1. Sr13Mn8O30 in P-1: r²SCAN+U effective DOS N_v (T = 300 K) 8.7e+20 per cm³, spacing between the uppermost valence band and the next one of like spin 0.00 eV, separation of the valence-band edges of the two spin channels 0.01 eV
2. CsRbSnSe3 in C2/m: r²SCAN+rVV10 shifted to the HSE06 gap n (E ∥ b, λ = 589 nm) 2.18, refractive index at 589 nm normal to the bc plane 2.27, refractive index along the c axis at 589 nm 2.29
3. LiTlNbCl6 in P-31c: r²SCAN+rVV10 V/N 27 Å^3/atom
4. TiNbMoIr in F-43m: r2SCAN C_abs/V of a small sphere in water (400–700 nm) 7.2 μm²/μm³, C_abs/V of a small sphere in water (700–1350 nm) 2.4 μm²/μm³
5. Cu3Au2Zn3 in Pmmm: r2SCAN DOS at E_F with SOC 0.29 per eV per atom
6. C19H17NO2 in P-1: r²SCAN+rVV10 energy separation between the two highest valence bands 0.07 eV
7. Tl2YGaCl6 in R-3: r²SCAN+rVV10 electron density-of-states effective mass 0.80 m_e, effective density of states at the conduction band edge at 300 K 1.8e+19 per cm³, energy separation to the next conduction band 1.05 eV, hole effective mass m_p* 1.7 m_e, effective hole mass for density of states calculations 3.9 m_e, effective DOS N_v (T = 300 K) 1.9e+20 per cm³
8. Pb2InPuBr8 in P2/m: r²SCAN+rVV10 b-axis hole mass m_h,b 0.59 m_e, hole effective mass along a direction 4° from [101] 1.6 m_e, hole effective mass along a direction 6° from [10−1] 4.8 m_e
9. NaTlOsCl6 in C2: r²SCAN+rVV10 heat of formation -1.1 eV atom⁻¹
10. Sr2Rh3PdAs4 in P-4m2: r2SCAN bare intraband plasma frequency ħω_p 4.18 eV, minimum principal-axis bare plasma energy ħω_p,min 2.86 eV, lowest plasmon energy ħω_pl 15.80 eV, LSPR quality factor −ε′/ε″ (λ = 633 nm) 0.48, solar absorptance of an opaque sample 41 %, visible transmittance T_vis at a film thickness of 10 nm 44 %
11. FeSi2O6 in C2/c: r²SCAN+U+rVV10 elastic modulus c11 180 GPa, elastic modulus c12 48.8 GPa, elastic modulus c13 4.9 GPa, elastic modulus c22 183 GPa, elastic modulus c23 -1.3 GPa, elastic modulus c33 60.0 GPa
12. La8Ni2Rh in C2/m: r2SCAN heat of formation -0.3 eV atom⁻¹
13. Mg14FeAlO16 in Pmmm: r²SCAN+U shifted to the HSE06 gap refractive index along the a axis at 589 nm 1.79, n (E ∥ b, λ = 589 nm) 1.78, refractive index along the c axis at 589 nm 1.79
14. Ta4W3 in Cm: r2SCAN (remark: metallic, and in good metals electrons carry most of the heat) bulk-to-shear modulus ratio 2.87, v_l 4.50 km/s, transverse acoustic velocity 2.19 km/s, Debye-averaged speed of sound 2.46 km/s, Debye temp. 285 K, minimum lattice thermal conductivity 0.75 W/(m K)
15. CaFeIrP2 in I-4m2: r2SCAN V/N 16 Å^3/atom
16. PaO(AsO4) in C2/c: r2SCAN r2SCAN E_g w/o SOC 3.51 eV
17. KNH2SeO3 in P21/c: r²SCAN+rVV10 effective hole mass for density of states calculations 17 m_e, effective DOS N_v (T = 300 K) 1.8e+21 per cm³, energy separation between the two highest valence bands 0.00 eV
18. Ba3AlO4 in Pnma: r2SCAN bulk-to-shear modulus ratio 1.94, v_l 4.47 km/s, transverse acoustic velocity 2.47 km/s, Debye-averaged speed of sound 2.76 km/s, Debye temp. 304 K, minimum lattice thermal conductivity 0.72 W/(m K)
19. Ca4MgGa in C2/c: r2SCAN Mg-site V_zz -0.52 ×10²¹ V/m², EFG asymmetry parameter η at the Mg site 0.14, abs(C_Q) for Mg 2.50 MHz, highest Mg NQR frequency 0.748 MHz, Ga-site V_zz 9.09 ×10²¹ V/m², EFG asymmetry parameter η at the Ga site 0.56
20. AgMnCl3 in R-3: r²SCAN+U mean net atomic charge of Ag from Bader analysis 0.64 e, mean net atomic charge of Mn from Bader analysis 1.46 e, mean net atomic charge of Cl from Bader analysis -0.70 e
21. RhCuZn6 in Pmm2: r2SCAN bare intraband plasma frequency ħω_p 6.32 eV, minimum principal-axis bare plasma energy ħω_p,min 4.90 eV, lowest plasmon energy ħω_pl 13.80 eV, LSPR quality factor −ε′/ε″ (λ = 633 nm) 0.56, solar absorptance of an opaque sample 32 %, visible transmittance T_vis at a film thickness of 10 nm 27 %
22. PdCuSn in I4mm: r2SCAN V/N 16 Å^3/atom
23. ordered Cs0.5Rb0.5BH4 in R-3m: r2SCAN E_above_hull 2 meV per atom, E_coh 3.16 eV atom⁻¹, density 2.27 g/cm³
24. Sc2IrGa in Fm-3m: r2SCAN density of states at the Fermi energy 0.44 per eV per atom
25. ScPt2In2 in Pmmn: r2SCAN ε_1 at 633 nm -0.69, imaginary part of the dielectric constant at a wavelength of 633 nm 18
26. CuMgP2O7 in C2: r²SCAN+U heat of formation -2.4 eV atom⁻¹
27. PbMgFe2O6 in R3: r²SCAN+U shifted to the HSE06 gap ordinary-ray index of refraction at a wavelength of 589 nm 2.46, refractive index along the c axis at 589 nm 2.34
28. Ca2NiMnO6 in P312: r²SCAN+U effective DOS N_v (T = 300 K) 1.3e+20 per cm³, spacing between the uppermost valence band and the next one of like spin 0.42 eV, separation of the valence-band edges of the two spin channels 0.12 eV
29. Cu2Sn2Cl7 in C2/m: HSE06 calculated energy band gap 1.1 eV
30. LaAu5Al2 in Immm: r2SCAN DOS at E_F with SOC 0.36 per eV per atom
31. strontium chromium rhenium oxide in Fm-3m: HSE06 calculated band gap in one spin channel 3.82 eV
32. K4CeY3S8 in R-3m: HSE06 calculated energy band gap 2.8 eV